Calculated properties

Q: What does r²SCAN+D4 give for Al₂CF₂ [No. 164]?
A: The calculated band gap is 3.2 eV.

Task: estimate the HSE06 result for the calcium copper indium phosphide CaCuInP₂ [No. 156].
Answer: volume 21 Å³/atom

Q: What does r2SCAN give for the La-Zn-Al compound LaZn₂Al₂ [No. 139]?
A: The phonon-limited resistivity at 300 K along the best direction in r2SCAN is 11.56 μΩ cm, the ratio of the highest to the lowest resistivity by direction in r2SCAN is 1.99, the phonon-limited resistivity at 77 K by Ziman's formula in r2SCAN is 2.15 μΩ cm, the rise of the phonon-limited resistivity with temperature at 300 K in r2SCAN is 0.366 % per K, the Drude lifetime of the electrons at 300 K in r2SCAN is 15.3 fs and the plasma energy in r2SCAN is 4.81 eV.

Task: estimate the r2SCAN result for the Ca-Zn compound CaZn₅ [No. 191].
Answer: phonon-limited resistivity at 300 K along the best direction in r2SCAN 9.44 μΩ cm, ratio of the highest to the lowest resistivity by direction in r2SCAN 1.52, phonon-limited resistivity at 77 K by Ziman's formula in r2SCAN 2.24 μΩ cm, rise of the phonon-limited resistivity with temperature at 300 K in r2SCAN 0.35 % per K, Drude lifetime of the electrons at 300 K 10.1 fs and plasma energy in r2SCAN 6.30 eV

Task: estimate the r2SCAN result for Li6CuSi2 [P-3m1].
Answer: highest vibration at Γ, without the longitudinal shift 446 cm⁻¹ and lowest optical vibration -71 cm⁻¹

Task: estimate the HSE06 result for the strontium tantalum vanadium oxide SrTa₂V₂O₁₁ [No. 8].
Answer: calculated band gap 4.2 eV

Task: estimate the isotropic Eliashberg theory in PBEsol result for the Sr-Mg compound Sr₂Mg [No. 139].
Answer: superconducting temperature by isotropic Eliashberg theory 0.0 K

Task: estimate the DD-r²SCANH result for B₂O₃-I.
Answer: calculated band gap 11.1 eV
In the lab, it shows a band gap of 9.0 eV (α, hexagonal).

Task: estimate the r2SCAN result for the iridium palladium platinum phosphide IrPd₆Pt₉P₂ [No. 12].
Answer: formation energy -0.2 eV/atom

Q: What does r2SCAN give for La2O2Te [I4/mmm] (temperature: 300)?
A: The lattice thermal conductivity in its best direction at 300 K by the Boltzmann equation in r2SCAN is 9.60 W/(m K), the lattice thermal conductivity in r2SCAN at 300 K in the worst direction is 3.96 W/(m K), the ratio of the lattice thermal conductivity in r2SCAN at 300 K in the best direction to that in the worst is 2.4, the mean lattice thermal conductivity with one isotope of each element at 300 K by the Boltzmann equation in r2SCAN is 7.86 W/(m K), the mean width of the phonons, as a share of their frequency, in r2SCAN at 300 K is 1.6 % and the share of the lattice thermal conductivity that is tunnelling between modes at 300 K by the Boltzmann equation in r2SCAN is 1 %.

Q: What does r2SCAN give for BaPtSi3 [I4mm]?
A: The net magnetic moment is 0.0 μB/atom.

Q: What does r2SCAN give for the La-Tl-Pb compound La₆TlPb [No. 225]?
A: The net magnetic moment is 0.2 μB/atom.

Task: estimate the a learned potential, harmonic, on a structure that the potential relaxed and DFT didn't result for the lanthanum niobium germanide La₂Nb₃Ge₄ [No. 62] (element: Ge).
Answer: lowest optical phonon at Γ (negative if imaginary) by a learned potential 72 cm⁻¹, highest phonon at Γ without the LO shift by a learned potential 259 cm⁻¹, lowest phonon among the waves that double the cell (negative if imaginary) by a learned potential 39 cm⁻¹, most imaginary phonon (negative, or 0 if there is none) by a learned potential 0 cm⁻¹, top of the phonon spectrum by a learned potential 260 cm⁻¹ and mean phonon frequency by a learned potential 167 cm⁻¹

Task: estimate the r²SCAN+rVV10 result for MoO2Br2 [Cc] (remark: without LO-TO splitting).
Answer: highest zone-center phonon frequency 944 cm-1

Q: What does r²SCAN+rVV10 give for the potassium gold oxide KAuO₂ [No. 47]?
A: The density is 7.23 g/cm³, the energy above competing phases is -124 meV/atom and the cohesive energy is 3.55 eV/atom.
Experiment gives KAuO2 (Pmmm) a density of 7.06 g/cm³ (X-ray powder diffraction).

Task: estimate the rev-vdW-DF2 result for Cs4PbSbF3 [P3m1].
Answer: calculated least direct gap 0.46 eV

Task: estimate the PBE result for the calcium platinum germanide Ca₂Pt₂Ge [No. 71].
Answer: net magnetic moment 0.0 μB/atom

Q: What does r²SCAN, with a core hole give for the bismuth telluride BiTe₃ [No. 166] (element: Te)?
A: The mean Te 3d5/2 binding energy with a core hole is 572.47 eV and the range of the Te 3d5/2 binding energies over the sites is 1.77 eV.

Q: What does r²SCAN+rVV10 give for the lithium strontium phosphide LiSrP [No. 194]?
A: The density is 3.16 g/cm³, the energy above competing phases is -72 meV/atom and the cohesive energy is 3.53 eV/atom.

Task: estimate the r2SCAN result for the Ba-Pd-Cd compound BaPd₂Cd₂ [No. 123].
Answer: formation energy -0.5 eV/atom

Task: estimate the r2SCAN result for the Li-Tl compound Li₂Tl [No. 63].
Answer: net magnetic moment 0.0 μB/atom

Q: What does r2SCAN give for SrLa₂H₄O₂ [No. 139]?
A: The density-of-states mass of the electrons is 3.31 mₑ, the electron mass in the lightest direction is 1.20 mₑ, the electron mass in the heaviest direction is 31.63 mₑ, the electrons' distance to the next band at their edge is 0.11 eV, the density-of-states mass of the holes is 0.58 mₑ and the hole mass in the lightest direction is 0.54 mₑ.

Q: What does a learned potential, quasi-harmonic to first order, on a structure that the potential relaxed and DFT didn't give for the gadolinium cobalt boride GdCo₄B₄ [No. 86]?
A: The thermal expansion along c at 300 K by a learned potential is 5.8 10⁻⁶/K.

Task: estimate the PBEsol result for the Li-In-Ga compound LiInGa [No. 51] (wavelength: 250, thickness: 10).
Answer: yellowness b* -1, chroma C* 2, share of sunlight that a flat surface absorbs 26 %, transmittance of daylight through a film 10 nm thick 10 %, width of the hyperbolic range of photon energy 0.00 eV and contrast of the reflectance between polarisations at 250 nm 2 points

Q: What does PBEsol give for the rhenium carbide Re₂C [No. 194]?
A: The density is 18.68 g/cm³ and the states at Fermi level is 0.25 per eV per atom.

Task: estimate the r2SCAN result for the Y-Ir-In compound Y₂Ir₂In [No. 71].
Answer: formation energy -0.9 eV/atom

Task: estimate the r²SCAN+rVV10 result for KMn4SbSe3 [I4mm].
Answer: calculated band gap 0.0 eV

Task: estimate the r2SCAN result for IrBiAs [P21/c] (remark: without LO-TO splitting).
Answer: highest zone-center phonon frequency 283 cm-1

Task: estimate the r2SCAN result for the calcium uranium oxide Ca₃UO₆ [No. 14].
Answer: density 5.34 g/cm³, energy above competing phases 25 meV/atom and cohesive energy 6.27 eV/atom

Task: estimate the derived from a calculation of effective masses (r²SCAN on HSE06+D3's structure, without spin-orbit coupling) result for ordered Sn₀.₅Ge₀.₅I₂ [No. 6].
Answer: mean hole mass within the layers in r2SCAN 0.48 mₑ

Q: What does r²SCAN, quasi-harmonic to first order give for the molybdenum cobalt boride MoCoB₄ [No. 187]?
A: The mean linear thermal expansion at 300 K by r2SCAN is 5.1 10⁻⁶/K, the mean linear thermal expansion from 300 to 1000 K by r2SCAN is 7.0 10⁻⁶/K, the mean Grüneisen parameter at 300 K by r2SCAN is 1.29 and the thermal pressure coefficient at 300 K by r2SCAN is 4.11 MPa/K.

Q: What does r2SCAN give for the tantalum cobalt ruthenium boride Ta₃Co₂Ru₄B₆ [No. 1]?
A: The volume is 11 Å³/atom.